Computed values

transition-state theory on r2SCAN+rVV10 gives the reaction Cl* + H* → HCl(g) (recombinative desorption) with one atom from each of two neighbouring top atoms that aren't dimerised (GeH-Cl and GeH-H) on otherwise H-passivated Ge(001) 2×1 strained −3.0% in plane (2.41 nm² cell) (remark: this method missed its lab check on barriers; a lower path may exist) a log10 of the rate constant in s⁻¹ at 300 °C of -2.7, a log10 of the rate constant in s⁻¹ at 400 °C of -0.3 and a log10 of the rate constant in s⁻¹ at 500 °C of 1.5. transition-state theory on rev-vdW-DF2//r2SCAN+rVV10 predicts that the reaction O-SiMe3* + H2O2 → O-SiMe2(OMe)* + H2O (oxidant's insertion; following O-H* + SiMe3(NMe2) → O-SiMe3* + HNMe2; the grafted Si is bonded to one O of the surface) on silanol-terminated SiO2(101) in the α-cristobalite structure, α_OH = 4.9 OH/nm² (single silanols only) (1.63 nm² cell) (remark: not checked against measurements) has a log10(k/s⁻¹) from the adsorbed state at 300 °C of 1.8 and a log10(k/s⁻¹) from the adsorbed state at 400 °C of 3.2. transition-state theory on rev-vdW-DF2//r2SCAN+rVV10 predicts that the reaction Si2H6(g) → SiH3* + SiH3* (dissociative adsorption; SiH3 goes to the Si atom and SiH3 to the Ga atom) at the two atoms of one dimer (bare Si and bare Ga) on H-terminated Si(001)-(2×1) except at the reaction site (2.36 nm² cell) (remark: r2SCAN+rVV10 missed its lab check on barriers) has a log10(k/s⁻¹) from the adsorbed state at 800 °C of 10.2 and a log10(k/s⁻¹) from the adsorbed state at 1000 °C of 10.6. transition-state theory on rev-vdW-DF2//r2SCAN+rVV10 gives the reaction Ge2H5* → GeH* + GeH4(g) (elimination from an adsorbed fragment; the group's GeH3 leaves with one of its own H atoms) at two bonded surface atoms (Si-Ge2H5 and Si-H) on otherwise H-passivated Si(110) surface (1.25 nm² cell) (remark: not checked against measurements; the products lie above the transition state) a log10 of the rate constant in s⁻¹ at 400 °C of 2.9, a log10 of the rate constant in s⁻¹ at 600 °C of 5.3, a log10 of the rate constant in s⁻¹ at 800 °C of 6.8 and a log10 of the rate constant in s⁻¹ at 1000 °C of 7.8. transition-state theory on r2SCAN+rVV10 gives the reaction H2S(g) → SH* + H* (dissociative adsorption; SH goes to the In atom and H to the P atom) at two top atoms that surface each other across a trough (bare In and bare P) on bare InP (110) surface (1.47 nm² cell) (remark: this method missed its lab check on barriers) a log10(k/s⁻¹) from the adsorbed state at 400 °C of 11.8, a log10(k/s⁻¹) from the adsorbed state at 550 °C of 11.9 and a log10(k/s⁻¹) from the adsorbed state at 700 °C of 12.1. transition-state theory on r2SCAN+rVV10 gives the reaction Si2H6(g) → Si2H5* + H* (dissociative adsorption) at the two atoms of one dimer (bare Ge and bare Ge) on H-terminated Si(001)-(2×1) except at the reaction site (2.36 nm² cell) (remark: this method missed its lab check on barriers) a log10(k/s⁻¹) from the adsorbed state at 800 °C of 10.3 and a log10(k/s⁻¹) from the adsorbed state at 1000 °C of 10.6. transition-state theory on r2SCAN+rVV10 gives the ligand transfer O* + BBr3 → O-BBr2* + Br*, which hands Br to a top Mo atom (originally bonded to 6 O) on MoO3(010) (α phase, bare surface) (1.29 nm² cell) (remark: not checked against measurements; a higher saddle may lie on the way; its electronic state is in doubt; the saddle covers only a later part of the step; the slab may be too thin) a log10(k/s⁻¹) from the adsorbed state at 150 °C of 6.9, a log10(k/s⁻¹) from the adsorbed state at 250 °C of 7.9 and a log10(k/s⁻¹) from the adsorbed state at 350 °C of 8.7. transition-state theory on r2SCAN+rVV10 predicts that the reaction BH2* → BH* + H* (decomposition of an adsorbed fragment; the group's H moves to a surface C atom that is two bonds from its site) at two neighbouring atoms of a step's edge (C-BH2 and bare C) on otherwise H-covered 4H-SiC(0001) with bilayer steps (2.62 nm² cell) (remark: this method missed its lab check on barriers) has a log10 of the rate constant in s⁻¹ at 1100 °C of 9.9, a log10 of the rate constant in s⁻¹ at 1350 °C of 10.4 and a log10 of the rate constant in s⁻¹ at 1600 °C of 10.7. transition-state theory on r2SCAN+rVV10 predicts that the reaction GaCH3(g) + H* → GaH(CH3)* (insertion in a surface bond) at a surface In atom on H-covered InN(0001) (H on three top atoms in four, 1.30 nm² cell) (remark: not checked against measurements) has a log10(k/s⁻¹) from the adsorbed state at 400 °C of 5.7, a log10(k/s⁻¹) from the adsorbed state at 550 °C of 7.0 and a log10(k/s⁻¹) from the adsorbed state at 700 °C of 7.9. transition-state theory on ωB97M-V//r2SCAN+rVV10 gives the reaction N-H* + AlCl3 → N-AlCl2* + HCl (first ligand exchange) on AlN(10-10), with one NH2 on each top Al and one H on each top N (0.93 nm² cell) (remark: r2SCAN+rVV10 missed its lab check on barriers; the products lie above the transition state) a log10(k/s⁻¹) from the adsorbed state at 100 °C of 3.2, a log10(k/s⁻¹) from the adsorbed state at 200 °C of 5.3, a log10(k/s⁻¹) from the adsorbed state at 300 °C of 6.6 and a log10(k/s⁻¹) from the adsorbed state at 400 °C of 7.6. transition-state theory on HSE06-D3(BJ)//r2SCAN+rVV10 gives the ligand transfer F* + Ga(NMe2)3 → NMe2* + GaF(NMe2)2, which hands NMe2 to a top Zr atom (originally bonded to 5 F and 3 O) on fluorinated monoclinic ZrO2(-111) surface at a F coverage of 18.0 nm⁻² (1.33 nm² cell) (remark: r2SCAN+rVV10 missed its lab check on barriers; a higher saddle may lie on the way; a lower path may exist; the products lie above the transition state; the starting site has a lower form; the surface is metastable, as it has a lower form) a log10(k/s⁻¹) from the adsorbed state at 150 °C of 7.8, a log10(k/s⁻¹) from the adsorbed state at 250 °C of 8.9 and a log10(k/s⁻¹) from the adsorbed state at 350 °C of 9.6. transition-state theory on rev-vdW-DF2//r2SCAN+rVV10 predicts that the reaction OH* + MeSO3H → O3SMe* + H2O (surface group's replacement) on hydroxylated bixbyite In2O3(111), with 3.4 bridging OH per nm² (1.78 nm² cell) (remark: not checked against measurements; a barrierless path may exist; a higher saddle may lie on the way; a lower path may exist; the product isn't quite the equation's; the products lie above the transition state; the saddle covers only a later part of the step) has a decadic logarithm of the kinetic constant in 1/s from the starting configuration of the reaction path at 100 °C of 11.5, a decadic logarithm of the kinetic constant in 1/s from the starting configuration of the reaction path at 200 °C of 11.8, a decadic logarithm of the kinetic constant in 1/s from the starting configuration of the reaction path at 300 °C of 12.0 and a decadic logarithm of the kinetic constant in 1/s from the starting configuration of the reaction path at 400 °C of 12.1.